Calculations on an O atom (bonded to 4 Zn; 2.64 Å from the defect) at an O vacancy holding one H (charge -1; as H on metal; the missing O was bonded to 2 In and 1 Zn; nearest metals In at 2.1 Å, In at 2.1 Å, Zn at 2.2 Å, Zn at 2.7 Å and Zn at 3.6 Å) in InGaZnO4 (amorphous, low density, 4.75 g/cm³) with r2SCAN meta-GGA (remark: such values missed their lab check; a learned potential made the glass; metals trap two of the electrons, and in HSE06 such forms are almost never as stable as charge +1) yield a quadrupole coupling C_Q of ¹⁷O of -2.93 MHz and a field-gradient asymmetry η of 0.49.